Calculated properties

AmO3Rb2 in C2/m
functional: r2SCAN
cohesive energy: 4.30 eV/atom
density: 6.83 g/cm³

AuBa3Sr2 in Immm
functional: r2SCAN
cohesive energy: 2.47 eV/atom
states at Fermi level: 0.99 per eV per atom
unenhanced Sommerfeld coefficient: 13.98 mJ/(mol K²)